Calculated properties

PBEsol with spin–orbit coupling gives cubic NaAu$_2$ (Fd$\bar{3}$m) a plasma frequency of 5.4 eV, a Fermi-surface rms of the electron group velocity of 0.93 ×10⁶ m/s, a logarithmic average phonon frequency ω$_{log}$ of 8.6 meV, an Allen–Dynes root-mean-square phonon frequency ω$_2$ of 10 meV, an EPC constant λ × second moment of the phonon energy ⟨ω²⟩ of 25 meV² and a phonon energy at which the cumulative electron-phonon coupling λ(ω) reaches half its total of 8.0 meV.
r2SCAN+rVV10 predicts that tetragonal SrAu$_2$Se$_2$ (I4$_1$/amd) (absolute temperature 300 K) has a median MFP of heat-carrying phonons of 4.4 nm, a thermal-conductivity-weighted median phonon group velocity of 1.6 km s⁻¹ and a thermal-conductivity-weighted median phonon lifetime of 1.9 ps.
DFT (r2SCAN) gives tetragonal Ta$_2$NiRuSn$_2$ (I$\bar{4}$2d) (remark: without LO-TO splitting) a highest-frequency Γ mode without LO–TO splitting of 256 cm-1.
r2SCAN+U gives tetragonal CoSb$_2$O$_6$ (P4$_2$/mnm) (absolute temperature 600 K) a median MFP of heat-carrying phonons of 37 nm, a thermal-conductivity-weighted median phonon group velocity of 3.7 km s⁻¹ and a thermal-conductivity-weighted median phonon lifetime of 8.8 ps.